Calculated properties

PBEsol predicts that cesium strontium bromide(001) (Pnma) (16.2 Å film) has an electron affinity of 2.36 eV.
HSE06@PBE predicts that the (0001) surface of Ga2Se3 (P6122) (12.8 Å film) has an electron affinity of 4.37 eV.
LAK predicts that a sheet of Mo2Se2STe has an electron affinity of 3.88 eV.
PBEsol predicts that the (0001) surface of InGaO3 (R-3) (4.7 Å film) has an electron affinity of 3.97 eV.
LDA predicts that CuGaSSe(010) (Cc) (11.7 Å film) has an electron affinity of 4.46 eV.
PBE+D3(BJ) gives a sheet of SnGeSb4Se8 (Cm) (1 layer) (remark: doubtful) an electron affinity of 5.37 eV.
LDA predicts that a sheet of 3R-WS2 (R3m) (2 layers) (remark: doubtful) has an electron affinity of 4.13 eV.
PBEsol gives HZO(010) (Pc) (15.7 Å film) an electron affinity of 3.61 eV.